First-principles data

- GaAl5As6 (C2/m, no. 12): DFT (r2SCAN) (remark: doubtful: it includes the strain energy of another functional's geometry) formation enthalpy -0.25 eV per atom
- ZrSiTe (P4/nmm, no. 129): PET-OMAD-S (machine-learned potential) formation enthalpy -0.88 eV per atom